Computed values

interstitial O at a high-Σ asymmetric grain boundary in bcc Mo (Σ75, (3 -4 0)/(2 -11 10), 52.2°), number 1 of 142 candidate sites, most stable first, ranked by a machine-learned force field, solute areal density 0.67 nm⁻²; PBEsol + Landauer transport (remark: the same calculation in r2SCAN missed its lab check on pure metals' clean boundaries); change in specific resistance relative to the clean grain boundary 0.013 fΩ m²; resistance–area product (RA) 0.919 fΩ m²; mean electron reflection probability for incidence from the (3 -4 0) grain 53.1 %; mean electron reflection probability for incidence from the (2 -11 10) grain 52.4 %; G/A (Landauer) 0.5742 ×10¹⁵ S/m²
N-decorated Σ9 (221)[1-10] symmetric tilt grain boundary in fcc Cu, interstitial solute, 5.21×10¹⁴ atoms/cm²; PBEsol + Landauer transport (remark: the same calculation in r2SCAN missed its lab check on pure metals' clean boundaries); change in specific resistance relative to the clean grain boundary 0.527 fΩ m²; resistance–area product (RA) 0.772 fΩ m²; mean electron reflectance 46.8 %; G/A (Landauer) 0.6067 ×10¹⁵ S/m²
hcp Ru (11-24)[1-100] symmetrical tilt grain boundary containing Cu, substitutional solute on the Ru site, 3.1 atoms nm⁻²; LAK + Landauer transport (remark: the same calculation in r2SCAN missed its lab check on pure metals' clean boundaries; may not be converged); change in specific resistance relative to the clean grain boundary -0.075 fΩ m²; resistance–area product (RA) 0.674 fΩ m²; mean electron reflectance 54.4 %; G/A (Landauer) 0.8068 ×10¹⁵ S/m²